Simulation summary

[HSE06-D3(BJ)//r2SCAN+rVV10] Si0.5Ge0.5(100)-(2×1):H (one H per dimer atom), etch step (*GeH)(*Si)2SiF + HF(g) + H2O(g) → (*GeH)(*Si)SiF2 + *SiH + H2O(g) (HF breaking the Si-Si back bond, with H2O as the proton's relay), at the Si that starts bonded to F at 1.62, Si at 2.35, Si at 2.36 and Ge at 2.46 Å, whose 2.36 Å bond breaks, 1.22 nm² cell (remark: r2SCAN+rVV10 missed its lab check on barriers; one random arrangement of the alloy): activation energy from the adsorbed state = 1.26 eV, transition-state energy relative to the separated reactants = 0.43 eV, reverse barrier from the adsorbed products = 1.49 eV
[ωB97X-D3(BJ)] gaseous AlMe3(NCMe)⁺, doublet, cation of: (acetonitrile)trimethylaluminium: Hirshfeld charge on Al = 0.57 e, least positive Hirshfeld group charge among the methyl ligands = -0.11 e, highest Hirshfeld charge on any one methyl ligand = 0.25 e, Hirshfeld charge on the acetonitrile ligand = 0.40 e, Al Hirshfeld spin population = 0.12, Hirshfeld spin population per methyl ligand (minimum value) = 0.05
[r2SCAN+rVV10] amorphous sp²-bonded BN, reaction B-N + H2 → B-H + H-N of one molecule with one B-N bond, at one 1.45 Å bond picked as typical, with the attacked B bonded to 3 N, and the leaving N to 3 B at angles of 116° and 130° to the bond (remark: the glass is a bond-switching model; the attacked bond doesn't fully break): ΔZPE‡ relative to the separated gas molecule and glass host = 0.17 eV, zero-point vibrational energy correction to the reaction energy (isolated molecule and bare glass as reactants) = 0.33 eV
[ωB97M-V//ωB97X-D3(BJ)] the gas-phase dissociation TiF4(AsH3)⁻ → TiF3(AsH3) + F⁻ (remark: not checked against measurements): 0 K dissociation energy = 3.86 eV
[DFT-LDA] tetragonal (P42/nmc) Hf0.5Zr0.5O2 with Sb on 18.8% of the cation sites and compensating vacancies on 4.69% of the O sites, stress-free, one quasi-random Hf13Zr13Sb6O61 cell (remark: not checked against measurements; the tetragonal cell is distorted, and is tetragonal only on average; the cell is held, and may deform if free): mean optical dielectric constant = 5.78
[r2SCAN+rVV10//rev-vdW-DF2] hafnium monosilicide (HfSi) in Pnma, #62, (100) surface plane, outer planes as cut: Si/Si/Hf/Hf at depths of 0.0/0.6/1.5/2.5 Å, axes: 6.9 × 3.8 × 5.2 Å (remark: not checked against measurements): E_vac − EF = 5.05 eV
[r²SCAN] ruthenium monosilicide (RuSi) in Pm-3m, #221, freestanding 0.44 nm thick membrane with (100) surface orientation, made, 3 atomic layers, both faces Si-terminated (remark: this method missed its lab check on elements' work functions): work function Φ = 5.18 eV
[HISS] Ge_In-H complex near the a-HfO2/a-In3GaZn2O8 interface, 3.3 Å into the amorphous In3GaZn2O8 from interface 1 (remark: one site in one model; not checked against measurements): binding energy Eb referenced to an isolated H atom, positive for a bound state, with the defect charge unchanged at +1 = 1.54 eV, H binding energy with EF at the conduction band edge of a-In3GaZn2O8 (free-atom reference, positive = bound) = 2.55 eV
[r²SCAN] hydrogen interstitial (H_i) in amorphous In-Ga oxide with In:Ga = 1:2, charge +1, as a hydroxyl whose O is bonded to Ga at 1.86 Å, Ga at 1.88 Å, with the next O 1.68 Å from H (remark: a learned potential made the glass; this method's wavenumbers just missed their lab check): O-H stretching frequency in the harmonic approximation = 3120 cm⁻¹, length of the O–H bond = 0.994 angstrom, Bader charge of H = 0.66 e
[CCSD(T)//PBE0-D3(BJ)] gas-phase reaction SiF3(acac) → SiF3 + acac, acac: acetylacetonato (remark: not checked against measurements): bond dissociation energy at 298 K (as an enthalpy) = 461.1 kJ mol⁻¹
[r2SCAN ΔSCF] 4H-carborundum in P63mc, #186, interstitial Si, 4H polytype, charge -2, on the Si site with 4 C at 1.88 to 1.89 Å, atom: Si with 2 C at 1.83 to 1.90 Å and 4 Si at 2.03 to 2.56 Å, part of the defect (remark: such values missed their lab check; the frozen core may make Si's shifts 10 to 20% too large): Si 2p BE shift referenced to the mean over Si sites in the pristine host = -3.17 eV, Si 2p BE shift due to initial-state effects, relative to the pristine bulk value averaged over Si sites = -2.64 eV, final-state term of the Si 2p CLS (referenced to the mean of all Si sites in the defect-free bulk) = -0.53 eV
[HSE06 on r2SCAN+rVV10 geometries] substrate-free HfO2 film 2 cation layers thick, cut parallel to the (101) plane of the tetragonal P42/nmc crystal, indexed on a 3.6 × 3.6 × 5.2 Å cell, with 4 × (O replaced by 2 F) on each face per 45 Å² cell (remark: not checked against measurements): polymorph energy of the bulk from which the slab was cut, measured from the monoclinic (P21/c) bulk = 154.7 meV per cation
[r2SCAN+rVV10] bare Mo(110), reaction HfCl4 → HfCl3* + Cl* at a full inhibitor layer of acetic acid (bound by AcOH → C2H3O* + O* + ½ H2; 3.9 per nm²), less one molecule per cell,, 1.54 nm² cell (remark: not checked against measurements): adsorbed-product state energy with respect to the isolated reactants = -2.85 eV
[harmonic transition-state theory on RPBE//rev-vdW-DF2] loss of one O atom from adsorbed CCCHCO to the Cu(111) surface, leaving CCHCC* and O*: log10 of the forward rate constant in s⁻¹ at 200 °C = -8.5, log10 of the forward rate constant in s⁻¹ at 300 °C = -4.9, log10 of the forward rate constant in s⁻¹ at 400 °C = -2.3, log10 of the reverse rate constant in s⁻¹ at 300 °C, per site at unit coverages = 6.3
[transition-state theory with Eckart tunneling on ωB97M-V//ωB97X-D3(BJ)] gas-phase formation of BClF2 and HF from BF3 and HCl by protonolysis (remark: this method missed its lab check on rates): log₁₀ of the rate coefficient in cm³ molecule⁻¹ s⁻¹ at 100 °C in the high-pressure limit = -28.4, log₁₀ of the rate coefficient in cm³ molecule⁻¹ s⁻¹ at 200 °C in the high-pressure limit = -25.1, log₁₀ of the rate coefficient in cm³ molecule⁻¹ s⁻¹ at 300 °C in the high-pressure limit = -22.9, log₁₀ of the rate coefficient in cm³ molecule⁻¹ s⁻¹ at 400 °C in the high-pressure limit = -21.3
[rev-vdW-DF2 on r2SCAN+rVV10 geometries] amorphous SiO2 of ordinary density, built by bond switching, one CO molecule, at one cell's bottleneck, in a ring of 8 Si and 8 O atoms, centred 2.01 Å from the nearest atom of the undisturbed glass, closest contact C to O 2.48 Å (remark: not checked against measurements; the glass is a bond-switching model): permeation activation energy EP (maximum along the most favorable pathway through the glass, measured from the free gas) = 1.01 eV, percolation barrier for diffusion through the glass, measured from the deepest site = 1.27 eV
[DFT-LDA] bilayer of α-In2Se3 (fourfold side down) on α-In2Se3 (fourfold side up) in AcBbA AbBcA stacking, at -4% biaxial strain, sites lettered from the bottom, anions in capitals (remark: not checked against measurements; a layer's own planes slip at some shifts, so it may keep its form only by symmetry): ΔE_stack vs. AcBbA BcCaB = 68.06 meV per unit cell, vertical distance between the nearest atomic planes of adjacent layers = 3.708 angstrom
[r2SCAN+SOC + Boltzmann transport with a constant mean free path] Mo3Se4 in R-3, r2SCAN structure (remark: the same calculation in r2SCAN missed its lab check): weak-field ordinary Hall coefficient at 295 K with the magnetic field along the a axis = 15.6 ×10⁻¹⁰ m³/C, ordinary part of the weak-field Hall coefficient at 295 K for H//c (RH < 0 if electron-like) = 32.6 ×10⁻¹⁰ m³/C, direction-averaged ordinary low-field Hall coefficient RH at 295 K (negative for electrons) = 21.2 ×10⁻¹⁰ m³/C
[HSE06-D3(BJ)//r2SCAN+rVV10] pristine tetragonal SrTiO3(001) with SrO termination, etch step HF(g) → F (on 2 Sr) + H (on 1 O) (HF splitting its H-F bond, starting over Sr and O), 1.21 nm² cell (remark: not checked against measurements): product energy with respect to the separated reactants = -2.26 eV
[vdW-DF2] Hf(NMe2)4* on bare Pt(111), coverage 0.94 per nm², intact (remark: the same calculation in r2SCAN+rVV10 missed its lab check): E_ads (negative for stable adsorption) = -2.45 eV
[GGA-PBEsol] alpha-tungsten monoboride in I41/amd, #141, r2SCAN structure: Fermi velocity averaged over the Fermi surface = 7.03 ×10⁵ m/s
[ωB97M-V//ωB97X-D3(BJ)] H atom elimination from HN3 upon gas-phase electron capture to leave the NNN⁻ anion, parent molecule: hydrazoic acid (remark: not checked against measurements): thermochemical onset at 0 K = 1.26 eV
[r2SCAN with semicore states] a-InGaZnO4 obtained at a quenching rate of 270 K ps⁻¹, Zn atom (bonded to 4 O at 1.88 to 2.09 Å), defect-free, quenched sample 2 (remark: such values missed their lab check; a learned potential made the glass): ⁶⁷Zn NQCC (C_Q) = -28.9 MHz
[r²SCAN] the Ti-terminated rock-salt TiN(111) / bcc W(110) junction, listed from the bottom up, matched at 9:10 surface cells, strained by up to 0.9%, close-packed rows parallel (remark: an idealized interface): interlayer spacing (between the lower TiN and the upper W) = 2.34 Å, minimum interatomic distance d_min(N–W) from the lower TiN slab to the upper W slab = 3.57 angstrom, minimum interatomic distance d_min(Ti–W) from the lower TiN slab to the upper W slab = 2.71 angstrom